First-principles data

formula  space group  case  method  remark  quadrupole coupling eQVzz/h of ⁹¹Zr [MHz]  net spin on the atom (in its Voronoi cell) [electrons]
monoclinic ZrO$_{2}$  P2$_{1}$/c  Ge$_\text{Zr}$-La$_\text{Zr}$ pair, charge 0, spin 1/2, about C1 symmetry, nucleus: Zr with 7 O at 2.06 to 2.21 Å, 2.18 Å from the atom with the most spin  DD-PBE0 on HSE06 geometries  a lower, rearranged state exists  -25.8  -0.006